{"compound": "Si-terminated HfSi(210) (lattice constants b < c < a) with adsorbed SiH3SiHSiH3", "method": "RPBE//rev-vdW-DF2", "remark": "the same calculation in rev-vdW-DF2 missed its lab check", "E_f (vs. SiH4(g), H2(g)) [eV]": -0.80}
{"compound": "CHCCHC on the (100) surface of iridium", "method": "r²SCAN+rVV10//rev-vdW-DF2", "remark": "the same calculation in rev-vdW-DF2 missed its lab check", "E_f (vs. CH4(g), H2(g)) [eV]": 3.87}
{"compound": "self-trapped holes (a peroxide at charge +2) in amorphous In-Ga-Zn oxide (In:Ga:Zn = 2:3:1)", "system": "on atoms within a few Å of an O site at the valence band maximum, originally bonded to Ga at 1.86 Å, Zn at 1.88 Å and In at 2.06 Å, Fermi level at the CBM, relative to the perfect film", "method": "DFT-r2SCAN", "remark": "a learned potential made the glass; not checked against measurements, and a related check on crystals missed; one site in one model; the holes would rather be in the valence band", "defect formation energy E^f[X^q] for q = +2 [eV]": 3.17}
{"compound": "CH2CCH adsorbed on Pt(111)", "method": "RPBE//rev-vdW-DF2", "remark": "the same calculation in rev-vdW-DF2 missed its lab check", "E_f (vs. CH4(g), H2(g)) [eV]": 3.96}
{"compound": "interstitial C near the interface of nitrided SiO2 on 4H-SiC(11-20)", "system": "0.9 Å into the 4H-SiC from interface 2, bonded to 1 C + 2 Si at charge +2, bonded to 4 Si at charge -2, Fermi level at the VBM of 4H-SiC, against graphite", "method": "DFT-HSE06", "remark": "one site in one model; the defect moves or rebonds away from this site; not converged with the cell's size; not checked against measurements", "E^f (q = -1) [eV]": 7.38, "E^f (q = -2) [eV]": 9.34}
{"compound": "interstitial O at the interface between SiO2 and Si0.75Ge0.25(001) strained to the Si lattice", "system": "1.9 Å into the amorphous SiO2 from interface 1, bonded to 1 Ge + 2 Si at charge +1, bonded to 2 Si at charge -2, Fermi level at the VBM of Si0.75Ge0.25, against O2 molecules", "method": "HISS", "remark": "one site in one model; not checked against measurements", "E^f (q = 0) [eV]": -4.72, "E^f (q = -1) [eV]": -2.16}
{"compound": "F on O's site in amorphous Ga-Zn oxide (Ga:Zn = 1:1)", "system": "at an O site originally bonded to Ga at 1.92 Å, Ga at 1.96 Å, Zn at 2.00 Å, Zn at 2.21 Å, Fermi level at the conduction band minimum, against ½F2 and ½O2", "method": "HISS", "remark": "a learned potential made the glass; not checked against measurements; one site in one model", "defect formation energy E^f[X^q] for q = -1 [eV]": 0.19}
{"compound": "H_O (one H on an O site) in amorphous In-Ga-Mg oxide with In:Ga:Mg = 1:1:1", "system": "site mean, EF set to the CBM, μ values = ½E(O2) and ½E(H2)", "method": "HISS", "remark": "a learned potential made the glass; not checked against measurements; some of its traps are shallow in r2SCAN, and may ionise in a larger cell", "defect formation energy E^f[X^q] for q = -1 [eV]": 4.20}
{"compound": "interstitial H near the interface of pseudomorphic Si on Si0.75Ge0.25(001)", "system": "2.7 Å into the Si0.75Ge0.25 from interface 1, bonded to 2 Si at charge +1, bonded to 1 Si at charge -1, Fermi level at the VBM of Si0.75Ge0.25, against H2 molecules", "method": "DFT-r2SCAN", "remark": "one site in one model; not checked against measurements", "E^f (q = +1) [eV]": 1.21, "E^f (q = 0) [eV]": 1.64, "E^f (q = -1) [eV]": 1.95}
{"compound": "oxygen interstitial (O_i) in a-In-Ga-Zn-O with In:Ga:Zn = 2:1:3", "system": "at a site where it rests at charge 0 as a peroxide ion, with O bonded to Zn at 2.01 Å, Ga at 2.13 Å, Zn at 2.39 Å, and O bonded to Zn at 1.98 Å, Zn at 2.09 Å, In at 2.50 Å, Fermi level at the conduction band minimum, against ½O2", "method": "HISS", "remark": "a learned potential made the glass; not checked against measurements, and a related check on crystals missed; one site in one model; includes a lasting rearrangement of the glass", "defect formation energy E^f[X^q] for q = -2 [eV]": -1.15}
{"compound": "interstitial O in amorphous In-Zn oxide (In:Zn = 5:1)", "system": "at a site where it rests at charge 0 as a peroxide ion, with O bonded to In at 2.26 Å, In at 2.33 Å, and O bonded to Zn at 2.06 Å, In at 2.29 Å, In at 2.36 Å, Fermi level at the conduction band minimum, against ½O2", "method": "DFT-HSE06", "remark": "a learned potential made the glass; not checked against measurements, and a related check on crystals missed; one site in one model; includes a lasting rearrangement of the glass", "defect formation energy E^f[X^q] for q = -2 [eV]": -0.62}
{"compound": "interstitial F in amorphous In-Ga-Zn oxide (In:Ga:Zn = 5:1:6)", "system": "at a site where it rests at charge -1 as a fluoride ion, with F bonded to Zn at 2.02 Å, In at 2.05 Å, Fermi level at the conduction band minimum, against ½F2", "method": "DFT-HSE06", "remark": "a learned potential made the glass; not checked against measurements; one site in one model", "defect formation energy E^f[X^q] for q = -1 [eV]": -2.94}
{"compound": "Ga vacancy near the pseudomorphic Al0.25Ga0.75N/GaN(0001) interface", "system": "6.1 Å into the Al0.25Ga0.75N from interface 2, the N face, (000-1), of GaN against Al0.25Ga0.75N, at a site bonded to 4 N, Fermi level at the VBM of GaN, against α-Ga", "method": "HISS", "remark": "one site in one model; the defect moves or rebonds away from this site; includes a wider rearrangement of the stack; not converged with the cell's size; a hybrid's energy for a metal is a doubtful reference; not checked against measurements", "E^f (q = +4) [eV]": 4.84, "E^f (q = +3) [eV]": 5.24}
{"compound": "interstitial oxygen near the interface between amorphous HfO2 and the underlying amorphous Al2O3", "system": "1.9 Å into the amorphous Al2O3 from interface 1, bonded to 1 Al + 2 Hf at charge +2, bonded to 2 Al + 1 Hf at charge -2, Fermi level at the VBM of amorphous HfO2, against O2 molecules", "method": "DFT-r2SCAN", "remark": "one site in one model; the defect moves or rebonds away from this site; its depth differs with its charge; not checked against measurements", "E^f (q = -1) [eV]": 2.32}
{"compound": "interstitial O atom near the interface of a SiO2 layer on Si(111)", "system": "interface 1, 0.6 Å on the Si side, 2 Si coordination for charge 0, 2 Si coordination for charge -2, EF = EV of Si, μ referenced to O2 molecules", "method": "DFT-r2SCAN", "remark": "one site in one model; its depth differs with its charge; not checked against measurements", "E^f (q = -2) [eV]": 0.27}
{"compound": "NH2 adsorbed on Ru(0001) precovered with 5.9 C2H5 per nm²", "system": "1.02 nm² cell", "method": "r²SCAN+rVV10//rev-vdW-DF2", "remark": "the same calculation in rev-vdW-DF2 missed its lab check on clean surfaces", "E_f (vs. NH3(g), H2(g)) [eV]": -0.08, "ΔE_ads relative to the clean surface (positive = weaker adsorption) [eV]": 0.74}
{"compound": "interstitial carbon near the interface between amorphous Al2O3 and the underlying amorphous InGaZn4O7", "system": "1.8 Å into the amorphous InGaZn4O7 from interface 1, bonded to 3 O at charge +4, bonded to 1 O + 2 Zn at charge 0, Fermi level at the VBM of amorphous InGaZn4O7, against graphite", "method": "DFT-r2SCAN", "remark": "one site in one model; a lower electronic state wasn't relaxed; not checked against measurements", "E^f (q = 0) [eV]": 4.65}
{"compound": "interstitial O near the interface of amorphous HfO2 on amorphous SiO2", "system": "1.0 Å into the amorphous HfO2 from interface 2, bonded to 2 Hf + 1 O at charge +2, bonded to 2 Hf + 1 Si at charge -2, Fermi level at the VBM of amorphous HfO2, against O2 molecules", "method": "HISS", "remark": "one site in one model; the defect moves or rebonds away from this site; not checked against measurements", "E^f (q = 0) [eV]": 0.45, "E^f (q = -1) [eV]": 3.68}
{"compound": "V_Ga near the interface of SiO2 on the polar faces of GaN", "system": "GaN side of interface 1, 5.9 Å in, Ga-face GaN(0001) in contact with SiO2, bonded to 4 N, EF at VBM of GaN, against α-Ga", "method": "DFT-HSE06", "remark": "one site in one model; a hybrid's energy for a metal is a doubtful reference; not checked against measurements", "E^f (q = 0) [eV]": 7.84, "E^f (q = -1) [eV]": 9.14}
{"compound": "SiHI2 on CH3O-covered, Si-terminated NbSi2(10-12) (CH3O coverage 7.8 nm⁻²)", "system": "A = 1.53 nm²", "method": "RPBE//rev-vdW-DF2", "remark": "the same calculation in rev-vdW-DF2 missed its lab check on clean surfaces; the surface itself rearranges; includes a transfer of charge that depends on the cell, and is probably overstated", "E_form (ref. HI(g), SiH4(g), H2(g)) [eV]": -0.49}
{"compound": "MeCp adsorbed on Rh(100)", "method": "RPBE//rev-vdW-DF2", "remark": "the same calculation in rev-vdW-DF2 missed its lab check", "E_f (vs. CH4(g), H2(g)) [eV]": 5.91}
{"compound": "Ni(cyclo[C(CHCH3)CHCHCHCH])(EtCp) adsorbed on Ni/Si-terminated NiSi(010) (axes b < a < c)", "method": "rev-vdW-DF2", "remark": "this method missed its lab check; an adsorbate's ring lies on the surface, and has nearly left its metal", "formation energy referenced to solid Ni and gas-phase CH4 and H2 [eV]": 11.79}
{"compound": "CH2 adsorbed on Si-terminated tetragonal MoSi2(112) precovered with 6.5 CH3 per nm²", "system": "1.24 nm² cell", "method": "r²SCAN+rVV10//rev-vdW-DF2", "remark": "the same calculation in rev-vdW-DF2 missed its lab check on clean surfaces; the surface itself rearranges; the layer has a lower arrangement that the search missed; may include a further rebuilding of the surface", "E_f (vs. CH4(g), H2(g)) [eV]": 0.87, "ΔE_ads relative to the clean surface (positive = weaker adsorption) [eV]": 0.28}
{"compound": "HCOO on F-precovered Mo(321) (10.8 F/nm²)", "system": "A = 1.11 nm²", "method": "optB88-vdW//rev-vdW-DF2", "remark": "the same calculation in rev-vdW-DF2 missed its lab check on clean surfaces", "E_form (ref. H2O(g), CH4(g), H2(g)) [eV]": 0.87, "ΔE_ads relative to the clean surface (positive = weaker adsorption) [eV]": 1.46}
{"compound": "H(ads) on Mo3Si(110) (Si termination, N precoverage 11.8 nm⁻²)", "system": "A = 1.35 nm²", "method": "rev-vdW-DF2", "remark": "this method missed its lab check on clean surfaces; the surface itself rearranges; the layer rearranges into a higher form than its reference, and a lower one may exist; the layer has a lower arrangement that the search missed; may include a further rebuilding of the surface", "formation energy with H2(g) as the reference state [eV]": -1.05, "ΔE_ads relative to the clean surface (positive = weaker adsorption) [eV]": -0.96}
{"compound": "interstitial hydrogen near the interface between amorphous La2O3 and the underlying amorphous SiO2", "system": "z = 2.4 Å into a-SiO2 (z = 0 at interface 1), nearest bonded atoms 1 O at q = +1 and 1 Si at q = -1, εF = ε_VBM of a-La2O3, μ set by molecular H2", "method": "DFT-HSE06", "remark": "one site in one model; includes a wider rearrangement of the stack; not converged with the cell's size; not checked against measurements", "E^f (q = -1) [eV]": 3.94}
{"compound": "atomic H coadsorbed with a pre-existing CH3 adlayer (3.5 nm⁻²) on Si-terminated NiSi2(111)", "system": "A = 1.15 nm²", "method": "rev-vdW-DF2", "remark": "this method missed its lab check on clean surfaces", "formation energy with H2(g) as the reference state [eV]": -0.25, "ΔE_ads relative to the clean surface (positive = weaker adsorption) [eV]": 0.03}
{"compound": "CH3CH2CH2CH2 adsorbed on Al/Cu-terminated η2-CuAl(001) (axes b < c < a)", "method": "r²SCAN+rVV10//rev-vdW-DF2", "remark": "the same calculation in rev-vdW-DF2 missed its lab check", "E_f (vs. CH4(g), H2(g)) [eV]": 2.05}
{"compound": "interstitial H atom near the interface of a HfSiO4 layer on Si(001)", "system": "4.1 Å into the amorphous HfSiO4 from interface 2, the lower (001) face of Si against HfSiO4, bonded to 1 O at charge +1, bonded to 1 Hf + 1 Si at charge -1, Fermi level at the VBM of Si, against H2 molecules", "method": "HISS", "remark": "one site in one model; includes a wider rearrangement of the stack; not checked against measurements", "E^f (q = +1) [eV]": -0.97}
{"compound": "interstitial oxygen near the interface between amorphous Al2O3 and the underlying amorphous InGaZnO4", "system": "1.5 Å into the amorphous InGaZnO4 from interface 2, bonded to 1 In + 2 O at charge +2, bonded to 1 Al + 1 Ga + 1 In + 1 Zn at charge -2, Fermi level at the VBM of amorphous InGaZnO4, against O2 molecules", "method": "HISS", "remark": "one site in one model; not checked against measurements", "E^f (q = +1) [eV]": -1.31, "E^f (q = 0) [eV]": 0.87}
{"compound": "CH2CC adsorbate on the Hf/N-terminated HfN(100) facet", "method": "RPBE//rev-vdW-DF2", "remark": "the same calculation in rev-vdW-DF2 missed its lab check", "E_f (vs. CH4(g), H2(g)) [eV]": 4.52}
{"compound": "Al(CH3)Cl adsorbed on Al-terminated Ni2Al3(10-11)", "method": "RPBE//rev-vdW-DF2", "remark": "the same calculation in rev-vdW-DF2 missed its lab check", "formation energy ΔEf with respect to solid aluminum and gaseous CH4, HCl and H2 [eV]": -1.14}